Calculated properties

Compound	Space group	Functional	Electron drift velocity at 100 kV/cm [10⁷ cm/s]
famatinite-type Ga3InP4	I-42m	ensemble Monte Carlo (on r2SCAN's valleys corrected by HSE06)	0.94
Al2AsP	P-4m2	ensemble Monte Carlo (on r2SCAN's valleys corrected by HSE06)	1.56